Calculated properties

The reaction N-H* + HfCp(OMe)3 → N-Hf(C5H5)(OMe)2* + MeOH (HfCp(OMe)3 = (cyclopentadienyl)trimethoxohafnium) at a full inhibitor layer of acetylacetone (enol) (bound by Hacac + NH2* → C5H7O2* + NH3; 3.4 per nm²), less one molecule per cell, on amorphous Si3N4 with 4.3 NH2 and 4.3 NH per nm² (1.16 nm² cell, gas at 10 Pa) was studied in transition-state theory on rev-vdW-DF2//r²SCAN+rVV10 (remark: not checked against measurements; its edge-sharing tetrahedra may be unusually reactive; one patch of a glass that a learned potential made; the slab has a lower form; with estimated vibrations), where its log10 of the net rate per site in s⁻¹, ignoring competing reactions (150 °C) equals -19.9, its log10 of the net rate per site in s⁻¹, ignoring competing reactions (250 °C) equals -17.3 and its log10 of the net rate per site in s⁻¹, ignoring competing reactions (350 °C) equals -15.4.
The reaction [C6H17N2Si]* + Ti(NMe2)4 → NMe2* + [C6H17N2Si]Ti(NMe2)3* (Ti(NMe2)4 = tetrakis(dimethylamido)titanium) at a full inhibitor layer of bis(dimethylamino)dimethylsilane (bound by SiMe2(NMe2)2 → SiC6H17N2* + ½ H2; 1.9 per nm²), less one molecule per cell, on pristine Ru(0001) (1.57 nm² cell, gas at 10 Pa) was studied in transition-state theory on rev-vdW-DF2//r²SCAN+rVV10 (remark: not checked against measurements; from a constrained structure, not a true saddle; the final products' energy is unknown; with estimated vibrations), where its log10 of the net rate per site in s⁻¹, ignoring competing reactions (150 °C) equals -25.1, its log10 of the net rate per site in s⁻¹, ignoring competing reactions (250 °C) equals -21.6 and its log10 of the net rate per site in s⁻¹, ignoring competing reactions (350 °C) equals -19.2.